1. LuTiAl6 (P4/mmm): DFT-r2SCAN calculated density 4.777 g/cm^3, mean distance to the closest neighbouring atom 2.822 Å, length of lattice vector a 4.064 Å, unit cell dimension c 8.098 Å, mean bond length between the Lu site and its 12 nearest neighbours 2.913 Å
2. Mg2Cd3Se5 (R-3m): DFT-r2SCAN calculated density 5.886 g/cm^3, mean distance to the closest neighbouring atom 2.793 Å, length of lattice vector a 3.962 Å, unit cell dimension c 48.61 Å, mean bond length between the Se site and its 6 nearest neighbours 2.803 Å
3. MnAu5 (Cmmm): DFT-r2SCAN calculated density 16.72 g/cm^3, mean distance to the closest neighbouring atom 2.865 Å, length of lattice vector a 4.092 Å, unit-cell edge length b 12.41 Å, unit cell dimension c 4.064 Å, mean bond length between the Au site and its 12 nearest neighbours 2.903 Å
4. Hf2N2Te (Immm): DFT-HSE06 calculated density 9.015 g/cm^3, mean distance to the closest neighbouring atom 2.291 Å, length of lattice vector a 3.677 Å, unit-cell edge length b 4.089 Å, unit cell dimension c 12.56 Å, mean bond length between the Te site and its 4 nearest neighbours 2.955 Å
5. zinc peroxide (Pa-3), +1% biaxial strain parallel to (001): DFT-HSE06 calculated density 5.487 g/cm^3, mean distance to the closest neighbouring atom 1.666 Å, min. O–1NN distance 1.453 Å, longest O–X distance (X = first-shell neighbor) 1.453 Å, out-of-plane strain ε_⊥ for the (001) orientation -0.893 %; vs expt.: unstrained ZnO2 (Pa-3): density = 5.5 g/cm³ (298 K)
6. Pb2TeCl2 (R-3m): r²SCAN+rVV10 calculated density 6.402 g/cm^3, mean distance to the closest neighbouring atom 2.985 Å, length of lattice vector a 4.483 Å, unit cell dimension c 27.40 Å, mean bond length between the Cl site and its 3 nearest neighbours 2.921 Å
7. MgAg2PbS4 (P-42m): DFT-r2SCAN calculated density 4.864 g/cm^3, mean distance to the closest neighbouring atom 2.489 Å, length of lattice vector a 5.744 Å, unit cell dimension c 5.953 Å, mean bond length between the Pb site and its 4 nearest neighbours 2.548 Å
8. RbMgInBr6 (P312): DFT-r2SCAN calculated density 3.631 g/cm^3, mean distance to the closest neighbouring atom 2.769 Å, length of lattice vector a 6.933 Å, unit cell dimension c 7.734 Å, mean bond length between the Mg site and its 6 nearest neighbours 2.683 Å
9. CdZnAl4O8 (F-43m): DFT-r2SCAN calculated density 4.917 g/cm^3, mean distance to the closest neighbouring atom 1.935 Å, length of lattice vector a 8.237 Å, mean bond length between the Al site and its 6 nearest neighbours 1.928 Å
10. Ta4V2C3 (P3m1): DFT-r2SCAN calculated density 12.36 g/cm^3, mean distance to the closest neighbouring atom 2.125 Å, length of lattice vector a 3.049 Å, unit cell dimension c 14.38 Å, mean bond length between the V site and its 3 nearest neighbours 2.064 Å
11. BaRu2SiP (I4mm): DFT-r2SCAN calculated density 6.560 g/cm^3, mean distance to the closest neighbouring atom 2.548 Å, length of lattice vector a 4.156 Å, unit cell dimension c 11.68 Å, mean bond length between the Ba site and its 22 nearest neighbours 3.687 Å
12. YPd2AlGa2 (P-3m1): DFT-r2SCAN calculated density 7.303 g/cm^3, mean distance to the closest neighbouring atom 2.639 Å, length of lattice vector a 4.244 Å, unit cell dimension c 6.825 Å, mean bond length between the Al site and its 14 nearest neighbours 2.887 Å